At the r2SCAN level, an In atom (with a share of the trapped electrons; neighbours O at 2.05, 2.18 and 2.18 Å; nearest metal In at 2.89 Å; 1.56 Å from the defect) at an O vacancy (charge 0; the missing O was bonded to 2 In and 2 Zn; nearest metals In at 1.6 Å, In at 1.9 Å, Zn at 2.3 Å, Zn at 2.7 Å and Zn at 2.9 Å) in amorphous In-Ga-Zn-O (In:Ga:Zn = 5:1:6) (remark: a learned potential made the glass) shows an increase in s-electron count within the atomic sphere relative to the same atom without the defect of 0.14.
According to DD-PBE0, Cl_O in amorphous In-Zn oxide (In:Zn = 2:1) (remark: a learned potential made the glass; not checked against measurements) has a standard deviation across sites of the reaction energy ΔE for V_O (q = +2) + ½Cl$_{2}$ → filled vacancy (q = +1) at E$_{F}$ = E$_{CBM}$ of 1.12 eV.
According to PBEsol on HSE06 geometries, a scandium atom occupying a hafnium lattice site complexed with a nitrogen atom occupying an oxygen lattice site in polar orthorhombic hafnium(IV) oxide [Pca2$_{1}$, #29] (charge +1, spin 1/2, on the O site with 3 Hf at a mean 2.10 Å, about C1 symmetry, nucleus: O with 1 N at 1.39 Å, 2 Hf at 2.20 to 2.41 Å and 1 Sc at 2.27 Å, 1.39 Å from the atom with the most spin) (remark: the electron may be partly the host's own) has a ¹⁷O Fermi contact term of -4.36 MHz, a ¹⁷O anisotropic HFCC A$_{aniso}$ (A∥ = A$_{iso}$ + 2A_aniso) of -23.3 MHz, an electric quadrupole interaction constant eQV_zz/h of O-17 of -10.4 MHz and a ∫(ρ↑ − ρ↓) dV over the atom's Voronoi cell of 0.137 electrons.
According to r2SCAN, a Ga atom (neighbours O at 1.83, 1.83 and 1.88 Å; H at 1.62 and 2.17 Å; nearest metal Ga at 3.05 Å; 1.62 Å from the defect) at an O vacancy holding two H (charge 0; as two H on metals; the missing O was bonded to 3 Ga; nearest metals Ga at 1.7 Å, Ga at 1.9 Å, Ga at 2.3 Å, Ga at 3.3 Å and Ga at 3.4 Å) in amorphous Ga-Zn-O with Ga:Zn = 5:1 (remark: not checked against measurements; a learned potential made the glass; with the core hole its sign may differ) has a Ga 1s XPS binding energy shift (initial-state approximation) referenced to the mean of all Ga sites in the defect-free film of 0.43 eV and an initial-state contribution to the Ga 1s binding energy shift, referenced to the same atom with no defect present of 0.30 eV.
At the HSE06 (relaxed in HSE06) level, hydrogen interstitial (H_i) in amorphous In-W oxide with In:W = 5:1 (remark: a learned potential made the glass; not checked against measurements) shows a standard deviation among sites of the lowest single-hop oxygen-to-oxygen proton hopping barrier, charge state +1 of 0.35 eV.
According to PBEsol ΔSCF on HSE06 geometries, a C atom (bonded to 1 C at 1.57 Å and 3 Si at 1.93 to 1.95 Å; 1.7 Å from the defect's centre; 3.9 Å into the 4H-SiC from the interface) at a Si vacancy (charge +1; spin moment 1 μB; 5.3 Å into the 4H-SiC from the interface) in a stack of SiO$_{2}$/4H-SiC(11$\bar{2}$0) interface (remark: atoms' shifts narrowly missed their lab check; one small model of the interface; atoms move off their sites) has a carbon 1s chemical shift excluding final-state screening, referred to the average photoemission line inside the defect-free SiC (4H polytype) of 1.22 eV and a C 1s final-state shift with respect to the mean line in the interior of pristine 4H-SiC of -0.08 eV.
According to r2SCAN on HSE06 geometries, interstitial Ti in diamond-cubic Ge [Fd-3m] (at the measured lattice, charge +2, spin 1, about C3v symmetry, nucleus: Ge with 4 Ge at 2.44 to 2.45 Å, 6.18 Å from the atom with the most spin, mean of 3 alike) (remark: a mean over unlike nuclei or directions; the isotropic part lacks core polarization) has an isotropic ⁷³Ge hyperfine constant of -1.73 MHz and a ⁷³Ge axial hyperfine parameter b (defined by A∥ = a + 2b) of -0.10 MHz.
At the HSE06-D3(BJ)//r2SCAN+rVV10 level, the etch step (*O)2SiF2 + CF4(g) → (*O)SiF3 + *OCF3 (CF4 breaking the Si-O back bond; once the site has reacted with 1 HF) on amorphous SiO2 with 4.1 F per nm² (at the Si that starts bonded to F at 1.56, F at 1.57, O at 1.60 and O at 1.60 Å, whose 1.60 Å bond breaks, 1.45 nm² cell) (remark: r2SCAN+rVV10 missed its lab check on barriers; one patch of a glass that a learned potential made; one site of one small amorphous model; the surface is metastable, as it has a lower form) shows an energy barrier from the adsorbed reactants to the transition state of 3.43 eV, a ΔE$_{TS}$ vs. isolated reactants of 3.24 eV, a ΔE‡_rev of 3.40 eV and a ΔE‡_overall (maximum of E$_{j}$ − E$_{i}$ with state j after state i) of 3.43 eV.
At the DD-PBE0 on r2SCAN geometries level, an extra Rh atom in amorphous La2Si2O7 (charge +3, Fermi level at mid-gap, mean over cells' lowest sites) (remark: not checked against measurements; a learned potential made the glass) shows a solution energy relative to an isolated Rh atom of -1.44 eV.
At the HSE06 on r2SCAN geometries level, an O atom (bonded to 4 Zn; 3.55 Å from the defect) at an O vacancy (charge +2; the missing O was bonded to 1 In and 3 Zn; nearest metals Zn at 2.3 Å, Zn at 2.3 Å, Zn at 2.5 Å, In at 2.5 Å and Zn at 3.1 Å) in amorphous In-Zn-O with In:Zn = 1:3 (remark: such values missed their lab check; a learned potential made the glass; includes a lasting rearrangement of the glass; the sign means little, as η is near 1) shows a ¹⁷O NMR quadrupolar coupling parameter C_Q of -2.22 MHz.
At the PBEsol ΔSCF on r2SCAN+rVV10 geometries level, a surface Ge atom (bonded to 3 Si, and to C of the adsorbate; 0.5 Å below the adsorbate-free surface's top heavy atom) beside intact adsorbed RuCp2 on clean p(2×2)-reconstructed Si$_{0.5}$Ge$_{0.5}$(100) surface with asymmetric dimers (adsorbed at an areal density of 0.82/nm²) (remark: its lab check passed, but had no case like this; one random arrangement of the alloy; partly dissociated, with a bond stretched by over 18%; a 3p hole stands in for the 3d one) shows a Ge 3d5/2 binding energy (referenced to the vacuum level of the adsorbate-free surface, calibrated to one measured line) of 33.90 eV and a Ge 3d5/2 CLS relative to the substrate component of -0.02 eV.
At the LAK on r2SCAN geometries level, In-site-doped InSb (F-43m) with 9.0×10²⁰ Cd atoms per cm³ (6.25% of that sublattice) (periodic doping, neutral charge state, lattice vectors held at pristine r2SCAN+rVV10 values, SOC off) (remark: not checked against measurements) shows an E$_{VBM}$ − E$_{F}$ of 0.288 eV and an energy difference between the conduction band edge and the Fermi level (E$_{c}$ − E$_{F}$) of 0.643 eV.
At the HSE06 level, a niobium atom occupying a zirconium lattice site in monoclinic zirconium(IV) oxide [P2$_{1}$/c, #14] (charge -1, spin 1, about C1 symmetry, nucleus: O with 3 Zr at 2.14 to 2.22 Å and 1 Nb at 2.27 Å, 2.27 Å from the atom with the most spin) shows a ¹⁷O Fermi contact term of 1.69 MHz, a ¹⁷O anisotropic HFCC A$_{aniso}$ (A∥ = A$_{iso}$ + 2A_aniso) of 1.02 MHz, an electric quadrupole interaction constant eQV_zz/h of O-17 of -1.15 MHz, an EFG asymmetry parameter η of 0.45, a ∫(ρ↑ − ρ↓) dV over the atom's Voronoi cell of 0.045 electrons and a local s-channel spin population (PAW-sphere projection) of -0.001 electrons.
According to r2SCAN+rVV10 on rescaled PBEsol geometries, the step along [001] on the (110) surface of Ir [Fm-3m] (unreconstructed, one layer high, from the vicinal (320) surface with terraces 6.8 Å wide) (remark: rough, as it depends on the slab's thickness; such dipoles came out smaller than the few measured ones) has a step dipole moment per repeat unit (positive when it reduces the work function) of 0.001 D.
According to RPBE//rev-vdW-DF2, the reaction CH3CCH* → CH2CCH* + H* on Al/Ru-terminated RuAl(110) has an activation barrier relative to the adsorbed reactant of 0.94 eV and a transition-state energy referenced to the vapor-phase reactant of -1.16 eV.
At the HSE06 level, a silicon dangling bond bonded to three N with As substituted for the silicon atom, near the interface of Si$_{3}$N$_{4}$ on the polar faces of GaN (5.1 Å into amorphous Si$_{3}$N$_{4}$ from interface 2 (N face, (000$\bar{1}$), of GaN)) (remark: one site in one model; not checked against measurements) shows a passivation reaction energy (negative if exothermic) exchanging atoms with grey As and Si (Fermi level at mid-gap of GaN) of 0.91 eV.
According to rev-vdW-DF2, SiH$_{4}$* → SiH$_{3}$* + H* on Co/Si-terminated CoSi(100) with 1.9 (EtCp) per nm² already adsorbed (1.56 nm² surface supercell) (remark: this method missed its lab check on clean surfaces' barriers; the saddle has no imaginary mode on a rigid slab; the saddle is mainly another motion than the bond's breaking) has an E$_{a}$,rev (from separately adsorbed products) of 0.44 eV and a transition-state energy referenced to the vapor-phase reactant of -1.11 eV.
According to DD-PBE0, H_i in a-In-Ga-Mg-O (In:Ga:Mg = 1:1:1) (sample #1 (154 atoms), Fermi level at the CBM, relative to ½H$_{2}$) (remark: a learned potential made the glass; not checked against measurements) has a defect formation energy at the lowest-energy site (q = -1, only the hydride counted for q = -1) of -0.06 eV.
At the HISS level, N_O + H near the interface of amorphous Al$_{2}$O$_{3}$ on amorphous InGaZnO$_{4}$ (0.2 angstroms inside the InGaZnO$_{4}$ (amorphous) from interface 1) (remark: one site in one model; a metastable level in HSE06; the glass itself may hold the carrier; the passivant doesn't stay bonded at the defect; includes a wider rearrangement of the stack; its depth differs with its charge; the same calculation in HSE06 missed its lab check) shows an E(+5/+4) − E$_{V}$, with E$_{V}$ of amorphous InGaZnO$_{4}$ of 3.07 eV and an E(+4/+3) − E$_{V}$, with E$_{V}$ of amorphous InGaZnO$_{4}$ of 2.89 eV.
At the DD-r2SCAN level, Si on Al's site next to interstitial H in alpha-Al2O3 [R-3c] (net spin 0 μB at charge +2 and 1 μB at charge +1) (remark: it has rearranged away from the named sites; one charge is never the lowest (negative U); the pair isn't bound at some charges; one vibration describes it poorly; such values missed their lab check) shows a Huang–Rhys factor in charge state +2, starting from the geometry of charge state +1 of 28, an accepting-mode phonon energy ħΩ for charge state +2, along the +2/+1 configuration coordinate of 180 meV and an accepting-mode phonon energy ħΩ for charge state +1, along the +2/+1 configuration coordinate of 75 meV.
At the r2SCAN+rVV10//rev-vdW-DF2 level, the reaction TaH3Cp2(g) + 2 SiH4(g) → TaSi2(s) + 5 C2H2(g) + 11/2 H2(g) (remark: this method missed its lab check, putting depositions too far uphill) shows an electronic reaction energy ΔE$_{r}$ of 10.60 eV, a reaction free energy at 200 °C with each gas at 1 bar of 4.82 eV, a reaction free energy at 300 °C with each gas at 1 bar of 3.75 eV and a reaction free energy at 400 °C with each gas at 1 bar of 2.66 eV.
According to r2SCAN+rVV10, (Al, V) co-doped monoclinic Hf$_{0.5}$Zr$_{0.5}$O$_{2}$ (P21/c) with 9.38% Al and 9.38% V on the cation sites (fully relaxed Hf$_{13}$Zr$_{13}$Al$_{3}$V$_{3}$O$_{64}$ supercell, one special quasi-random structure) has a mass per unit volume of 7.282 g/cm3 and an effective frequency of the polar phonons of 337 1/cm.
According to r2SCAN, an In atom (bonded to 6 O; to 5 O without the defect; 3.76 Å from the defect) at an O vacancy (charge 0; the missing O was bonded to 4 In; nearest metals In at 1.4 Å, In at 2.1 Å, In at 2.2 Å, In at 2.5 Å and In at 3.8 Å) in amorphous In-Ga-Zn-O (In:Ga:Zn = 10:1:1) (remark: such values missed their lab check, which had only other elements; a learned potential made the glass; it may ionize in a larger cell) has a quadrupole coupling constant C_Q of ¹¹⁵In of 365 MHz and an EFG asymmetry parameter η of 0.43.
At the LAK ΔSCF on r2SCAN geometries level, an O atom (of a hydroxyl; neighbours In at 2.26 Å (which has 6 O), In at 2.38 Å (6 O), In at 2.46 Å (6 O); H at 0.970 Å; 0.97 Å from the defect) at interstitial H (charge -1; as a hydroxyl; nearest metals In at 2.5 Å, In at 2.5 Å, In at 2.6 Å, In at 2.9 Å and In at 2.9 Å) in amorphous In-Zn-O with In:Zn = 5:1 (remark: a learned potential made the glass; the structure isn't a minimum in HSE06; it may ionize in a larger cell; metals trap two of the electrons, and in HSE06 such forms are almost never as stable as charge +1; includes a lasting rearrangement of the glass; without the cell's charged background, about 0.2 eV higher per unit of positive charge) shows a ΔBE(O 1s) relative to the O mean in the defect-free film of 1.46 eV.
At the r2SCAN with HSE06 band edges level, argon at an interstitial site in wurtzite indium mononitride (remark: a lower state may be missing; this method missed its lab check) shows an only stable charge state of 0.00 e.
At the level of a mean-field microkinetic model on r2SCAN+rVV10//rev-vdW-DF2 (worse than guessing on published processes), thermal atomic layer deposition of Mo on Mo(111) from MoO$_{2}$Cl$_{2}$ and CH$_{3}$OH, with MoO$_{2}$Cl$_{2}$ dosed first (doses: 10 Pa for 2 s then 100 Pa for 10 s, with 5 s purges) (remark: this model missed its lab check; no growth of Mo, with solid MoO2 favoured; that may be false, as this functional puts deposition too far uphill; not yet steady) shows a net GPC (Mo, 200 °C) of 0.043 atoms/nm².
At the HSE06 on r2SCAN geometries level, an O atom (bonded to 2 In and 2 Zn; 3.41 Å from the defect) at an O vacancy (charge 0; the missing O was bonded to 2 Ga and 1 Zn; nearest metals Zn at 1.6 Å, Ga at 1.7 Å, Ga at 2.3 Å, Ga at 2.8 Å and Zn at 3.7 Å) in amorphous In-Ga-Zn-O (In:Ga:Zn = 1:2:1) (remark: such values missed their lab check; a learned potential made the glass) shows a ¹⁷O NMR quadrupolar coupling parameter C_Q of 3.04 MHz.
According to PBEsol + non-self-consistent spin-orbit coupling on rescaled r2SCAN geometries, a freestanding 1.11 nm thick membrane with (110) surface orientation, made of TaC (tantalum(IV) carbide) [Fm$\bar{3}$m, #225] (7-layer slab at 300 K, current in the [001] direction) (remark: not checked against measurements) has a ballistic Landauer conductance per width of 10.2 G₀/nm, a ballistic conductance per unit area of 0.719 ×10¹⁵ S/m², a ballistic conductance per unit area normalised by its bulk value of 0.758 and a σ/σ$_{bulk}$ in the constant relaxation time approximation with τ = τ$_{bulk}$ of 0.450.
At the HSE06 on r2SCAN geometries level, a Ga atom (bonded to 4 O; 2.88 Å from the defect) at an O vacancy with one H 2.8 Å away (charge -1; as H on metal; the missing O was bonded to 2 In, 1 Ga and 1 Zn; the metals nearest to the vacant site are In at 1.5 Å, In at 2.1 Å, Zn at 2.2 Å, Ga at 2.2 Å and Ga at 3.4 Å) in amorphous In-Ga-Zn-O (In:Ga:Zn = 3:1:2) (remark: such values missed their lab check; a learned potential made the glass; metals trap two of the electrons, and in HSE06 such forms are almost never as stable as charge +1) shows a ⁷¹Ga quadrupole coupling constant (C_Q) of 34.5 MHz.
At the PBEsol ΔSCF on r2SCAN geometries level, tin at a substitutional site complexed with nitrogen at a substitutional site in C (carbon) [Fd$\bar{3}$m, #227] (charge +1, atom: Sn with 6 C at 1.87 to 2.57 Å and 1 N at 1.91 Å, part of the defect) (remark: such values missed their lab check, which had only other elements; one k-point can split like atoms by about 0.3 eV) shows a ΔE$_{B}$(Sn 3d) relative to Sn_C (q = 0) of 1.57 eV.
At the r2SCAN on HSE06 geometries level, interstitial Ru in 4H-SiC [P63mc] (4H polytype, charge +1, spin 1/2, about Cs symmetry, nucleus: Si with 4 C at 1.86 to 1.93 Å and 1 Ru at 2.63 Å, 2.63 Å from the atom with the most spin) (remark: the isotropic part lacks core polarization) shows an A$_{iso}$(²⁹Si) of -39.7 MHz and a b(²⁹Si) (A∥ = a + 2b) of -1.38 MHz.
At the rev-vdW-DF2 level, CH$_{3}$NH$_{2}$ adspecies on the Al termination of Ni$_{2}$Al$_{3}$(10$\bar{1}$1) (remark: this method missed its lab check) shows an adsorbate binding energy (negative = attractive) of -1.31 eV and a reaction energy to form it from the gases CH$_{4}$, NH$_{3}$ and H$_{2}$ of -0.27 eV.